## GaAl2PSbAs (space group P1, #1)
DFT-PBEsol results
calculated Eg: 1.1 eV

## MnCoPd2 (space group Pmmm, #47), (110) slab, 8.9 Å film
DFT-PBE results
surface energy γ: 1.5 J m-2

## bcc Ta, (110) slab, 7.0 Å film
DFT-PBE results
electronic DOS in a window of about ±0.2 eV centered on the Fermi energy: 1.362 states/eV per atom

## InAlTe2 (space group P-6m2)
rSCAN results
remark: doubtful: it includes the strain energy of another functional's geometry
formation energy per atom: -0.5 eV atom⁻¹

## ordered PtGe0.5Si0.5, (010)-cut slab, about 12 Å thick (on the ordered crystal's own axes)
DFT-PBEsol results
unit-cell parameter a: 3.652 Å
b lattice parameter: 5.662 Å
nearest-neighbor distance averaged over all atoms: 2.408 Å
thickness between the outermost atoms: 10.57 Å

## LaBiS3 (space group P3m1, #156), (11-20) slab, 4.6 Å film
LAK results
remark: doubtful: it includes the strain energy of another functional's geometry
surface energy γ: 0.4 J m-2

## γ-SnF2 (space group P41212), (001) surface, 8.2 Å film
PBE0@PBE results
ionization potential: 6.8 eV

## GaPN2O (space group Cm, #8)
DFT-PBEsol results
V/N: 12 Å³/atom

## HfSnGe3SiN8 (space group Pm, #6)
AM05 results
remark: doubtful
harmonic average of the effective mass of holes over crystal directions: 1.399 m_0

## rutile TiO2 (space group P42/mnm), neutral O vacancy, 24-atom cell
HSEsol results
remark: doubtful
net magnetic moment of the simulation cell (spin only): 0.250 μB
highest spin magnetic moment among all atomic sites: 0.066 μB

## YIn2Ga3N6 (space group P31m)
DFT-PBEsol results
conduction-band effective mass: 0.15 m_0

## TiInO3 (space group R3c, #161)
revPBE results
electronic DOS in a window of about ±0.4 eV centered on the Fermi energy: 0.430 states/eV per atom

## Au4Ga2Sn4BiSb (space group P-42m, #111)
DFT-PBEsol results
V/N: 24 Å³/atom

## hexagonal GeSb4Te7 (space group P-3m1, #164), neutral Te vacancy (site 3 of 4), 36-atom cell, from the pure elements
DFT-PBE results
formation enthalpy: 1.4 eV

## HfZrTi2Si4 (space group Pm)
DFT-PBEsol results
electronic DOS in a window of about ±0.4 eV centered on the Fermi energy: 0.379 states/eV per atom

## SnSSe (space group C2/m, #12), 2D sheet, 1 layer
PBEsol+D3(BJ) results
CBM depth below vacuum: 5.2 eV

## AuLiZn2 (space group Fm-3m, #225), neutral Au-on-Zn antisite defect, 32-atom cell, from the pure elements
PET-MAD-S 1.6 (machine-learned potential) results
formation enthalpy: 0.1 eV

## CeCo2Si2 (space group I4/mmm, #139), neutral Ce vacancy, 25-atom cell, from the pure elements
DFT-r2SCAN results
formation enthalpy: 4.3 eV

## CaPbB4C4 (space group I422)
DFT-PBE results
unit-cell parameter a: 5.381 Å
c-axis lattice parameter: 8.089 Å

## orthorhombic PtGe, (010) slab, 5.5 Å film
DFT-PBEsol results
electron work function: 4.8 eV

## zincblende GaP (space group F-43m, #216)
DFT-PBEsol results
unit-cell parameter a: 5.443 Å
crystal density: 4.148 g/cm^3
nearest-neighbor distance averaged over all atoms: 2.357 Å
shortest nearest-neighbor distance: 2.357 Å
measured: a = 5.5 Å, density 4.1297 g/cm³ (single crystal, 300 K)

## ordered In0.5Al0.5P (space group P-4m2, #115), neutral P self-interstitial, 32-atom cell, from the pure elements
r²SCAN+rVV10 results
formation enthalpy: 3.7 eV

## ScIn2Al2GaN6 (space group Cm, #8)
DFT-PBE results
bulk modulus B: 152 GPa

## ordered InSb0.5As0.5 (space group I-42d, #122)
DFT-PBEsol results
electronic DOS in a window of about ±0.4 eV centered on the Fermi energy: 0.419 states/eV per atom

## HfTa2C3 (space group P-3m1), neutral Hf vacancy, 24-atom cell, from the pure elements
MACE-MPA-0 (machine-learned potential) results
formation enthalpy: 5.9 eV

## Mg2WB6 (space group P6/mmm, #191), substitutional Zn impurity at the Mg site, 1 in 8
DFT-PBEsol results
substitution energy E_sub: 1.3 eV

## Sr2OsH6 (space group Fm-3m, #225)
GW (G₀W₀@PBE) results
calculated Eg: 3.9 eV

## MoP, (10-10) film, about 8 Å thick, with As for the outermost P
DFT (LDA) results
electron work function: 4.9 eV

## PtCoO2 (space group R-3m), (11-20) surface, 5.6 Å film
DFT-PBEsol results
surface energy γ: 1.9 J m-2

## Y2ScInN4 (space group R3m), (11-20) surface, 8.4 Å film
DFT-PBEsol results
ionization potential: 3.4 eV

## Pd5Ni (space group P-3m1, #164)
PET-OMat-S (machine-learned potential) results
C44: 41.23 GPa
polycrystalline Poisson's ratio ν (Hill average): 0.371
longitudinal wave speed cL in a polycrystal: 4.476 km s⁻¹
polycrystalline shear wave velocity: 2.030 km s⁻¹
Debye temperature derived from elastic moduli: 278.4 K

## Hf2CuAl3 (space group Cm, #8), (010) slab, 4.3 Å film
DFT-PBEsol results
surface energy γ: 1.8 J m-2